Simulation summary

α-PbO₂-type TiO₂ co-doped with 1 La on Ti sites and 1 F on O sites in 8 formula units (lowest arrangement found, stress-free) was studied in GGA-PBEsol (remark: the same calculation in r2SCAN+rVV10 missed its lab check; the rutile cell is partly reconstructed; the α-PbO2-type cell is partly reconstructed; these methods wrongly put other TiO2 phases below rutile; the α-PbO2-type cell's phonons weren't tested), where its energy relative to rutile equals -14.4 meV per formula unit.
Within GGA-PBEsol, the silicon vacancy in MnP-type NiSi (remark: not checked against measurements) is found to have a formation energy relative to the unstrained crystal at -1.5% hydrostatic volume strain of -81 meV, a formation energy relative to the unstrained crystal at +1.5% hydrostatic volume strain of 69 meV, a change in defect formation energy at -2% biaxial strain in the (001) plane of -374 meV, a change in defect formation energy at +2% biaxial strain in the (001) plane of 173 meV, a ΔEf at -1% strain under uniaxial stress along [100] of -5 meV and a ΔEf at +1% strain under uniaxial stress along [100] of -6 meV.
Within r²SCAN, an O atom (bonded to 3 In; 2.97 Å from the defect) at an O vacancy (charge +2; the missing O was bonded to 4 In; nearest metals In at 2.0 Å, In at 2.4 Å, In at 2.5 Å, In at 2.7 Å and In at 3.2 Å) in amorphous In2O3 (remark: not checked against measurements; a learned potential made the glass; includes a lasting rearrangement of the glass; without the cell's charged background, about 0.2 eV higher per unit of positive charge; with the core hole its sign may differ) is found to have an initial-state O 1s binding energy relative to the average for oxygen in the defect-free film of -0.19 eV and an initial-state O 1s core-level shift (CLS) from the same atom's binding energy in the pristine structure of -0.33 eV.
Within GGA-PBEsol, CrB-type SrSi (r2SCAN structure, axes c < a < b) is found to have a ⟨vF⟩ of 4.55 ×10⁵ m/s.
Within harmonic transition-state theory on RPBE//rev-vdW-DF2, the splitting of surface-bound Co(CH₂CHCH₂)(CO)₃ into surface-bound Co(CH₂CHCH)(CO)₃ and H on the Co/Si-terminated (100) face of CoSi already carrying 14.1 adsorbed silicon atoms per square nanometer (1.56 nm² cell) (remark: the surface itself rearranges; an adsorbed state may be short-lived; may be too fast, as any rise to the separated fragments isn't counted) is found to have a log₁₀(k_−1/s⁻¹), reverse step, per site with θ = 1 for each reacting adsorbate, T = 300 °C of 9.6.
Boron at a substitutional site complexed with interstitial manganese in c-Si (charge +1, C3v symmetry) was studied in RPBE at r²SCAN's lattice, where its mean B–Si distance over 4 neighbors of the defect B atom in a 64-site cell with one k-point equals 2.144 angstrom.
Within r²SCAN+rVV10, the etch step (*N)2SiF2 + HF(g) + NH3(g) → (*N)SiF3 + *NH + NH3(g) (HF breaking the Si-N back bond, with NH3 as the proton's relay; once the site has reacted with 1 HF) on non-crystalline Si₃N₄ with areal densities of 4.3 fluorine atoms/nm² and 4.3 NH groups/nm² (at the Si that starts bonded to F at 1.58, F at 1.58, N at 1.72 and N at 1.74 Å, whose 1.72 Å bond breaks, 1.16 nm² cell) (remark: not checked against measurements; one patch of a glass that a learned potential made; one site of one small amorphous model; the surface is metastable, as it has a lower form) is found to have a ΔE on going from isolated reactants to isolated products at the preferred site among those tested of -1.53 eV.
Within GGA-PBEsol, wurtzite GaN with Mg on 16.7% of the cation sites and Si on 16.7% of the cation sites ((0001) film at 0% biaxial strain, one quasi-random Ga32Mg8Si8N48 cell) (remark: not checked against measurements) is found to have a piezoelectrically stiffened longitudinal sound velocity along the c axis of 8.22 km/s.
Within r²SCAN, a suspended 0.95 nm diameter [001]-oriented nanowire of AlTi (P4/mmm) (indices of the four-atom cell, 18 atoms per repeat, as Al9Ti9, 300 K, current along the wire) (remark: not checked against measurements; magnetic here, unlike the bulk, perhaps spuriously; a lower magnetic state may have been missed) is found to have a ballistic Landauer conductance of 2.76 G₀, a ballistic conductance per unit cross-sectional area of 0.301 ×10¹⁵ S/m², an area-normalized ballistic conductance relative to bulk of 0.423, a conductivity relative to bulk at the same constant relaxation time of 0.247 and a relative contribution of the majority spin channel to the total ballistic conductance of 37 %.
Within r²SCAN+rVV10, initially bare HfO₂(1̄11) (monoclinic phase), 1.5 O/nm² exchanged, 2 Br in for every O out (1.31 nm² cell) is found to have a mean Bader charge before modification of surface Hf bonded to 1 Br of the added atoms of 2.69 e, a final-state mean Bader charge of surface hafnium bonded to 1 added Br of 2.67 e, a dbb(Hf–O), mean over intact back bonds, before modification, surface Hf bonded to 1 added Br of 2.153 angstrom and a mean Hf–O back-bond length after modification, intact back bonds of surface Hf bonded to 1 added Br of 2.139 angstrom.
Within r²SCAN with spin–orbit coupling + Boltzmann transport with a constant mean free path, Ga₈Ir₃Lu₃ (Immm) (r2SCAN structure, axes a < b < c) (remark: not checked against measurements) is found to have an orbital MR (B ⊥ I, Bλ = 100 T nm, three-axis average) of 2.8 %, an orbital MR (B ⊥ I, Bλ = 1000 T nm, three-axis average) of 84 %, a longitudinal orbital MR ratio [ρ(B) − ρ(0)]/ρ(0) at Bℓ = 100 T nm, three-axis mean of 1.2 % and a longitudinal orbital MR ratio [ρ(B) − ρ(0)]/ρ(0) at Bℓ = 1000 T nm, three-axis mean of 25 %.
the reaction In(SH)₂(g) + e⁻ → In(SH)⁺(g) + SH⁻(g) + e⁻ was studied in PBE0-D3(BJ)//ωB97X-D3(BJ) (remark: not checked against measurements), where its 0 K thermochemical limit for the reaction equals 7.73 eV.
Within transition-state theory on RPBE with r²SCAN+rVV10's prefactor, an Al adatom on Au(111) (remark: the same calculation in r2SCAN+rVV10 missed its lab check on barriers; the prefactor is assumed, and may be tenfold off; only a scale, as the barrier is under 3 kT) is found to have a Γex per path for adatom exchange with a surface atom at 25 °C of 5.4e+11 s⁻¹, a Γex per path for adatom exchange with a surface atom at 100 °C of 8e+11 s⁻¹, a Γex per path for adatom exchange with a surface atom at 250 °C of 1.3e+12 s⁻¹ and a Γex per path for adatom exchange with a surface atom at 400 °C of 1.6e+12 s⁻¹.
Within r²SCAN+rVV10, the reaction Zn* + F* + HCl(g) → ZnCl* + HF(g) at the added Zn atom (originally bonded to 5 F) on ZnF₂(110) with a single extra ZnF₂ formula unit (1.65 nm² cell) (remark: not checked against measurements) is found to have a reaction energy of the ligand's uptake of -0.41 eV.
Within scalar-relativistic r²SCAN, an isolated pair of neutral Ge and In atoms (lowest electronic state found) is found to have a highest occupied molecular orbital (HOMO) energy at r = 0.3 Å of -5.60 eV, a highest occupied molecular orbital (HOMO) energy at r = 0.35 Å of -2.53 eV, a highest occupied molecular orbital (HOMO) energy at r = 0.4 Å of -4.60 eV, a highest occupied molecular orbital (HOMO) energy at r = 0.5 Å of -2.32 eV, a highest occupied molecular orbital (HOMO) energy at r = 0.6 Å of -2.33 eV and a highest occupied molecular orbital (HOMO) energy at r = 0.7 Å of -1.68 eV.
Within r²SCAN+rVV10//rev-vdW-DF2, CH₂NH* → CH₂N* + H* on Al/Rh-terminated RhAl(110) (remark: not checked against measurements) is found to have a reaction energy at infinite separation of the adsorbed species of -0.45 eV.